Computed values

compound, symmetry, theory, net magnetization [μB/atom]
Ca1 Se1 Sr1 Te1, "R3m, #160", r2SCAN+rVV10, 0.00
Mn1 Sb10 Te7, "P-3m1, #164", r2SCAN+rVV10, 0.00
Hf1 N2 Nb1, "R-3m, #166", PBEsol, 0.00
Ge1 Sn1 Sr1, "Pnma, #62", r2SCAN+rVV10, 0.00
In2 Sc1 Se4, "R-3m, #166", vdW-DF-cx, 0.00
Ca1 La4 O13 Si3, "P-3, #147", r2SCAN+rVV10, 0.00
In4 Ir1 Sr1, "Pmma, #51", r²SCAN, 0.00
Ge1 Hg4 Mg11 Te16, "C222, #21", HSEsol, 0.00
Cu3 Hf5 In3 Pt2 Sn2, "C2, #5", r2SCAN+rVV10, 0.00
MgGeSeCl2, P3m1, r²SCAN, 0.00
Co1 Fe1 Ge1 Sb1 Ta2, "I2₁2₁2₁, #24", r2SCAN+rVV10, 0.00
As1 Ca15 Hf15 La1 O48, "P1, #1", r²SCAN, 0.00
H1 O4 Pb1 V1, "Pc, #7", r2SCAN+rVV10, 0.00
Li5 Mg1 Nb1 P4, "Pmmn, #59", r²SCAN, 0.00
CuGeSiO5, P21/c, r2SCAN+U+rVV10, 0.00
Ge11 Mg4 Se24 Sn1, "P312, #149", r2SCAN+rVV10, 0.00